DFT results

Within SCAN, MgPb2SnSeS3 [Pm] is found to have a MgPb2SnS4–MgPb2SnSe4 mixing energy (P2/m endmembers as reference) of 1.373 meV per atom.